DFT results

TiY3Na4S8 [R-3m, rhombohedral] by HSE06 => max abs(m) in Ti atomic spheres 0.85 Bohr magnetons